Within DFT (r2SCAN), In2RhBa (Cmcm, orthorhombic) is found to have a magnetic moment of 0.00 Bohr magnetons per atom.
ordered Cs0.5Rb0.5O (C2/c, monoclinic) was studied in DFT (r2SCAN), where its static dielectric constant κ equals 7.6.